GGA-PBE gives the (110) surface of zinc-blende InSb in F-43m (9.4 Å film) a mean distance to the nearest neighbour of 2.858 Å, a distance between the film's outermost nuclei of 7.665 Å and a shortest distance between two atoms of 2.846 Å.